| crystal | symmetry | theory | result |
|---|---|---|---|
| SrLaInO4 | Pca21 | r2SCAN meta-GGA | absolute value of eQV_zz/h at the lanthanum nucleus 71.3 MHz; max. NQR freq. (La) 14.4 MHz; electric field gradient V_zz at In 3.95 ×10²¹ V/m²; η_Q(In) 0.10; absolute value of eQV_zz/h at the indium nucleus 73.7 MHz; max. NQR freq. (In) 12.3 MHz |
| CaScCu2Ga2 | P-3m1 | r2SCAN meta-GGA | absolute value of eQV_zz/h at the scandium nucleus 5.97 MHz; max. NQR freq. (Sc) 1.28 MHz; electric field gradient V_zz at Cu 4.97 ×10²¹ V/m²; η_Q(Cu) 0.00; absolute value of eQV_zz/h at the copper nucleus 26.4 MHz; max. NQR freq. (Cu) 13.2 MHz |
| Br4 Cs2 Mg1 | I4/mmm | r2SCAN+rVV10 | absolute value of eQV_zz/h at the magnesium nucleus 2.93 MHz; max. NQR freq. (Mg) 0.880 MHz |
| As1 Br1 Cl6 Cu1 | P1 | r2SCAN+U+rVV10 | absolute value of eQV_zz/h at the arsenic nucleus 122 MHz; max. NQR freq. (As) 64.6 MHz; electric field gradient V_zz at Br 130 ×10²¹ V/m²; η_Q(Br) 0.01; absolute value of eQV_zz/h at the bromine nucleus 968 MHz; max. NQR freq. (Br) 484 MHz |
| Ca1 Pt2 Zr1 | P4/mmm | r2SCAN meta-GGA | absolute value of eQV_zz/h at the zirconium nucleus 18.1 MHz; max. NQR freq. (Zr) 5.44 MHz |
| In2 Ru1 Sc5 | Pbam | r2SCAN meta-GGA | absolute value of eQV_zz/h at the indium nucleus 227 MHz; max. NQR freq. (In) 37.6 MHz |
| Ba1 Fe2 La1 O6 | Fm-3m | r2SCAN+U | absolute value of eQV_zz/h at the lanthanum nucleus 0.644 MHz; max. NQR freq. (La) 0.138 MHz; electric field gradient V_zz at O 9.51 ×10²¹ V/m²; η_Q(O) 0.52; absolute value of eQV_zz/h at the oxygen nucleus 5.88 MHz; max. NQR freq. (O) 1.68 MHz |
| K1 N1 Na1 | C2/m | r2SCAN+rVV10 | absolute value of eQV_zz/h at the sodium nucleus 0.583 MHz; max. NQR freq. (Na) 0.308 MHz; electric field gradient V_zz at N 3.73 ×10²¹ V/m²; η_Q(N) 0.52; absolute value of eQV_zz/h at the nitrogen nucleus 1.84 MHz; max. NQR freq. (N) 1.62 MHz |